Calculated properties

Q: What does DFT-r2SCAN give for CrMnCuAu [I-4m2]?
A: The electric field gradient Vzz at Au is -3.40 ×10²¹ V/m², the ηQ(Au) is 0.00, the magnitude of CQ(Au) is 45.0 MHz and the maximum gold nuclear quadrupole resonance (NQR) frequency is 22.5 MHz.

Task: estimate the DFT-r2SCAN result for LaIrAs2 [R-3m].
Answer: electric field gradient Vzz at Ir 4.56 ×10²¹ V/m² and ηQ(Ir) 0.00

Q: What does DFT-r2SCAN give for CoRhIr2 [I4/mmm]?
A: The electric field gradient Vzz at Ir is 4.41 ×10²¹ V/m², the ηQ(Ir) is 0.00, the magnitude of CQ(Ir) is 87.0 MHz and the maximum iridium nuclear quadrupole resonance (NQR) frequency is 43.5 MHz.

Q: What does DFT-r2SCAN give for LaAuZn3 [Cmcm]?
A: The electric field gradient Vzz at Au is 14.1 ×10²¹ V/m² and the ηQ(Au) is 0.43.

Q: What does r²SCAN+rVV10 give for C18H12AuS12 [P-1]?
A: The electric field gradient Vzz at Au is 19.1 ×10²¹ V/m², the ηQ(Au) is 0.69, the magnitude of CQ(Au) is 252 MHz and the maximum gold nuclear quadrupole resonance (NQR) frequency is 136 MHz.

Task: estimate the DFT-r2SCAN result for AuIn2Ga [R3m].
Answer: electric field gradient Vzz at Au 9.34 ×10²¹ V/m², ηQ(Au) 0.00, magnitude of CQ(Au) 124 MHz and maximum gold nuclear quadrupole resonance (NQR) frequency 61.8 MHz

Q: What does DFT-r2SCAN give for IrZn5 [Cmmm]?
A: The electric field gradient Vzz at Ir is -4.46 ×10²¹ V/m², the ηQ(Ir) is 0.76, the magnitude of CQ(Ir) is 87.9 MHz and the maximum iridium nuclear quadrupole resonance (NQR) frequency is 48.0 MHz.

Task: estimate the r²SCAN+rVV10 result for IrBi2 [Pnnm].
Answer: electric field gradient Vzz at Ir 17.8 ×10²¹ V/m², ηQ(Ir) 0.37, magnitude of CQ(Ir) 351 MHz and maximum iridium nuclear quadrupole resonance (NQR) frequency 180 MHz

Q: What does DFT-r2SCAN give for Mg3Rh2Au [P4/mmm]?
A: The electric field gradient Vzz at Au is -22.4 ×10²¹ V/m², the ηQ(Au) is 0.00, the magnitude of CQ(Au) is 296 MHz and the maximum gold nuclear quadrupole resonance (NQR) frequency is 148 MHz.

Q: What does DFT-r2SCAN give for La2IrPtZn4 [Amm2]?
A: The electric field gradient Vzz at Ir is 34.9 ×10²¹ V/m², the ηQ(Ir) is 0.73, the magnitude of CQ(Ir) is 688 MHz, the maximum iridium nuclear quadrupole resonance (NQR) frequency is 373 MHz, the electric field gradient Vzz at Pt is 36.0 ×10²¹ V/m² and the ηQ(Pt) is 0.45.

Q: What does r²SCAN+rVV10 give for CsLaHgCl6 [P-31c]?
A: The electric field gradient Vzz at La is 0.156 ×10²¹ V/m².

Task: estimate the DFT-r2SCAN result for La4Ir2In5 [P2/m].
Answer: electric field gradient Vzz at Ir 36.3 ×10²¹ V/m², ηQ(Ir) 0.70, magnitude of CQ(Ir) 716 MHz and maximum iridium nuclear quadrupole resonance (NQR) frequency 386 MHz